Calculated properties

orthorhombic GdVO3 (space group No. 62), (001) slab, 7.9 Å thick | PBEsol+DMFT (remark: not the ground state) | long-time d-shell moment in the paramagnet (maximum over sites) 1.899 μB | max. d-shell μ_inst 2.131 μB
orthorhombic Sn2ZnO3 (space group No. 31), nanosheet, thickness 1 layer | HSE06+D3(BJ) (remark: doubtful) | hole effective mass (harmonic mean over directions) 1.375 m_e
monoclinic Ta2RuPt (space group No. 12) | AM05 | DOS within ~0.2 eV of EF 0.789 states/eV per atom
Mg2VIn3S8 (space group R-3m) | GAM | DOS within ~0.4 eV of EF 0.280 states/eV per atom | spin polarization ratio near the Fermi energy 99.41 % | highest spin moment of any atom 2.048 μB
orthorhombic SrHf2N3 (space group No. 71), neutral Hf self-interstitial, vs. pure elements, 30 atoms/cell | PET-OMat-S (machine-learned potential) | E_form 5.96 eV
trigonal BiSF (space group No. 156) | r2SCAN+D3(BJ) | average volume per atom 20.1 A^3/atom
orthorhombic Pt6AuCu5 (space group No. 71) | MACE-MPA-0 (machine-learned potential) | ΔHf -0.09 eV/atom
monoclinic ordered Ge0.8Si0.2 (space group No. 12), neutral Si on the Ge site (site 3 of 4), simulation box of 30 atoms | mBJ | computed widest gap in the density of states around EF 1.070 eV | computed energy separation between the highest filled and lowest empty states 1.070 eV [experiment: undoped Ge0.8Si0.2 (alloy, Fd-3m): band gap = 0.86 eV (single crystal)]
monoclinic La5Ag4 (space group No. 12), (010) slab, 8.0 Å thick | r2SCAN+D3(BJ)+SOC (remark: doubtful: it includes the strain energy of another functional's geometry) | γ_surf 0.99 J/m²
TaVPd6 (space group P4/mmm), Ti substituting for V, 1 in 4 | SOGGA | DOS within ~0.4 eV of EF 0.753 states/eV per atom | cell spin magnetic moment 7.774 μB | highest spin moment of any atom 2.057 μB
Ta4NbMoC3 (space group P3m1), neutral Mo vacancy, 36-atom cell | r²SCAN | DOS within ~0.4 eV of EF 0.353 states/eV per atom
tetragonal V4SiSb2 (space group No. 140), (101) slab, 10.5 Å thick | r²SCAN | γ_surf 1.62 J/m²
Ca2Ta2O7 (space group C2/m) | HSE | lattice parameter a 6.680 Å | b-axis lattice constant 9.749 Å | cell length c 5.535 Å
delafossite YCuO2 (space group No. 166), substitutional Ge on the Cu site, 1-in-7 replacement | r2SCAN+D3(BJ) | cell spin magnetic moment 1 μB
trigonal silver fulminate (AgNCO) (space group R-3) | B1WC | computed widest gap in the density of states around EF 4.228 eV | computed energy separation between the highest filled and lowest empty states 4.228 eV
tetragonal Ta3Ge2 (space group No. 127), (100) slab, 6.8 Å thick | HSE03 (remark: doubtful: it includes the strain energy of another functional's geometry) | γ_surf 2.30 J/m²
monoclinic Ca2Mg3Au2Ga (space group No. 8), (010) slab, 4.4 Å thick | HSE | WF 3.15 eV
orthorhombic BaZn5 (space group No. 63), substitutional Ga on the Zn site (site 2 of 3), 1-in-20 replacement | optB88-vdW | DOS within ~0.4 eV of EF 0.361 states/eV per atom
HfAuIn (space group I4/mmm), neutral In-on-Hf antisite, 30-atom cell | SG4 | DOS within ~0.4 eV of EF 0.400 states/eV per atom
tetragonal MgY4Ga3 (space group No. 123), neutral missing Ga atom (site 2 of 3), simulation box of 32 atoms | GGA-PBEsol | DOS within ~0.4 eV of EF 0.700 states/eV per atom
hexagonal CaCuIn (space group No. 189) | r²SCAN | DOS within ~0.2 eV of EF 0.517 states/eV per atom
hexagonal barium monoxide (BaO) (space group No. 194), (10-10) slab, 11.7 Å thick | HSEsol | IP 3.56 eV [experiment: BaO (Fm-3m): ionisation energy = 5 eV (photoemission threshold)]
Ca2Au2PSb (space group P3m1), (11-20) surface, 4.4 Å film | rev-vdW-DF2 (remark: doubtful: it includes the strain energy of another functional's geometry) | γ_surf 0.78 J/m²
monoclinic potassium tantalum oxide (KTaO3) (space group No. 12), neutral missing O atom (site 2 of 3), simulation box of 30 atoms | r²SCAN (remark: doubtful: differences from other cells or methods may come from unequal k-meshes, smearings or other settings) | highest spin moment of any atom 0.433 μB
tetragonal Fe2Ir3Zn (space group No. 123) | DFT-LDA | DOS within ~0.2 eV of EF 0.946 states/eV per atom | spin polarization ratio near the Fermi energy 2.46 % | highest spin moment of any atom 1.642 μB
rhombohedral Sr2CuO2Cl (space group No. 166), substitutional F on the O site, 1-in-8 replacement | r2SCAN+D4 | cell spin magnetic moment 1 μB | highest spin moment of any atom 0.202 μB
TlInTiF6 (space group Cm), (010) surface, 6.0 Å film | HSE | γ_surf 0.05 J/m²
ilmenite-type magnesium metagermanate, substitutional Ru on the Mg site, 1-in-8 replacement | r²SCAN | computed energy separation between the highest filled and lowest empty states 1.693 eV
TaNbW2 (space group P4mm) | WC (remark: doubtful: it includes the strain energy of another functional's geometry) | ΔH_mix relative to NbW (P4/nmm) and TaW (P4/nmm) -1.167 meV/atom
monoclinic hafnium triselenide (HfSe3) (space group No. 11), nanosheet, 3-layer | r2SCAN+D3(BJ) | conduction band minimum below the vacuum level 4.98 eV
orthorhombic RbKAuSb (space group No. 38), substitutional Pb on the Au site, 1-in-8 replacement | GGA-PBEsol | cell spin magnetic moment 1 μB | highest spin moment of any atom 0.211 μB
cubic Ti3Cu2O (space group No. 213), (001) slab, 10.0 Å thick | vdW-DF-cx | computed band-gap energy 0.00 eV